Calculated properties

Task: estimate the r²SCAN result for Cl solute at the CSL-matched Mo(110)‖Ru(0001) interface (one solute atom per 1.05 nm², matched at 15:16 surface cells, rotated by 24.7°, Ru strained by 3% and 0.9%) (remark: not checked against measurements; an idealized interface, with no sites tried inside the Ru).
Answer: min E_seg vs. substitutional solute in bulk Mo (E_seg < 0: segregation favored) -1.38 eV

Task: estimate the r²SCAN result for bcc Mo symmetric tilt Σ9 (221)/[1-10] GB with P solute (most stable interstitial site, one solute atom per 0.89 nm²) (remark: this method missed its lab check).
Answer: solute segregation energy, referenced to a substitutional site in bulk Mo (negative values favour segregation) -2.26 eV

Q: What does r²SCAN give for Ag segregant at the Al-terminated Mo(110)/α-Al2O3(0001) coincidence interface (substituting on the most open Mo site, one solute atom per 0.77 nm², matched at 11:4 surface cells, rotated by 7.1°, Al2O3 strained by 2.4% and -3.9%) (remark: not checked against measurements; an idealized interface, with no sites tried inside the Al2O3; the cell's two interfaces act on each other across the thin layer)?
A: The solute segregation energy, referenced to a substitutional site in bulk Mo (negative values favour segregation) is -0.71 eV.

Task: estimate the GGA-PBEsol result for phosphorus at the coincidence-lattice interface of molybdenum (110) with the tantalum-terminated (0001) face of WC-type TaN (one solute atom per 1.05 nm², matched at 15:14 surface cells, rotated by 0.4°, TaN strained by 1.4% and -0.7%) (remark: not checked against measurements; an idealized interface, with no sites tried inside the TaN).
Answer: min E_seg vs. substitutional solute in bulk Mo (E_seg < 0: segregation favored) -0.58 eV

Q: What does r²SCAN give for Cu segregated to the coincidence interface between Mo(110) and TiN(001) (most stable interstitial site, one solute atom per 0.84 nm², matched at 12:10 surface cells, rotated by 26.2°, TiN strained by -1.9% and -4.1%) (remark: not checked against measurements; an idealized interface, with no sites tried inside the TiN)?
A: The solute segregation energy, referenced to a substitutional site in bulk Mo (negative values favour segregation) is -1.23 eV.

Task: estimate the r²SCAN result for P at the Mo(110)/bcc Ta(110) coincidence interface (one solute atom per 0.63 nm², matched at 9:8 surface cells, rotated by 19.5°, Ta strained by 1.1% and 1.1%) (remark: not checked against measurements; an idealized interface, with no sites tried inside the Ta; an atom of the conductor has entered the other material).
Answer: min E_seg vs. substitutional solute in bulk Mo (E_seg < 0: segregation favored) -1.98 eV

Task: estimate the r²SCAN result for Si at the coincidence interface of Mo(110) with Ti(0001) (one solute atom per 1.05 nm², matched at 15:14 surface cells, rotated by 0.4°, Ti strained by 1.4% and -0.6%) (remark: not checked against measurements; an idealized interface, with no sites tried inside the Ti; the partner has distorted).
Answer: min E_seg vs. substitutional solute in bulk Mo (E_seg < 0: segregation favored) -1.37 eV

Q: What does r²SCAN give for Re at the Mo(110)/β-Si3N4(0001) coincidence interface (substituting for Mo 1.2 Å from the interface plane, one solute atom per 1.05 nm², matched at 15:2 surface cells, rotated by 19.5°, Si3N4 strained by 3.6% and 1.5%) (remark: not checked against measurements; an idealized interface, with no sites tried inside the Si3N4)?
A: The solute segregation energy, referenced to a substitutional site in bulk Mo (negative values favour segregation) is -0.45 eV.